Q: What does r²SCAN give for BaCuSF [P4/nmm]?
A: The strongest infrared line is 148 cm-1, the strongest infrared line's intensity is 425 km/mol, the total infrared intensity is 1106 km/mol and the highest polar longitudinal frequency is 374 cm-1.

Task: estimate the HSE06 with spin–orbit coupling result for Li4SrP2 [R-3m].
Answer: undoped Seebeck coefficient with scattering by density of states (900 K) -124 μV/K

Q: What does r²SCAN give for CaN [C2/m]?
A: The mean phonon frequency is 317 cm-1, the Debye temperature of the mean phonon frequency is 608 K, the widest phonon gap is 925 cm-1, the zero point energy is 59.0 meV/atom and the isochoric specific heat at 298 K is 0.763 J/(g K).

Q: What does r2SCAN+U give for ZnNi<sub>4</sub>O<sub>5</sub> [Immm] (600 K)?
A: The cubic forces at classical thermal displacements percent of harmonic is 25, the four phonon percent of heat carrying phonons scattering is 16 and the tunnelling percent of conductivity is 8.